r2SCAN+rVV10 predicts that single Pt atom on suspended h-BN monolayer containing one Stone-Wales (5-7-7-5) defect (landing site when arriving from above) (remark: the atom heals the defect) has a net atomic charge of Pt from Bader analysis of -0.10 e, a Hirshfeld spin moment of Pt of 0.00 Bohr magnetons, a spin moment of the whole cell (N↑ − N↓) of 0 Bohr magnetons and a closest Pt–N distance of 2.00 Å.
r2SCAN+rVV10 gives the reaction Ta-O + NH3 → Ta-NH2 + H-O of one molecule with one Ta-O bond in amorphous phase of Ta2O5 (typical-bond average, N = 3) (remark: this method missed its lab check on reaction energies; a learned potential made the glass; the search is unsure in glasses with a metal; at some sites the attacked bond doesn't fully break) a reaction energy relative to the gas-phase molecule and the pristine glass (negative = exothermic) of 1.10 eV.